First-principles data

## AgTaCl6 (R-3), biaxially strained by +1.5% in the (0001) plane, cell otherwise fixed
hybrid DFT (HSE06) results
remark: without LO-TO splitting
ω_max(Γ): 379 cm-1